Computed values

Calculations on Ca2PdGe2 (space group C2/m) with r²SCAN yield a CIE 1976 lightness of 70, a CIELAB red-green coordinate a* of -2, a CIELAB yellow-blue coordinate b* of -4 and a CIELAB chroma C* of 4.

With r²SCAN, we obtain for TaPd6Au (space group P4/mmm) a CIE 1976 lightness of 84, a CIELAB red-green coordinate a* of 0.00, a CIELAB yellow-blue coordinate b* of 2 and a CIELAB chroma C* of 2.